1. monoclinic Pd2Au3Bi2Si3 [No. 10]: PET-OMat-S (machine-learned potential) (remark: doubtful: it relaxed to a cell whose proportions differ from the given one's by over 8%; without LO-TO splitting) top optical phonon 309 cm⁻¹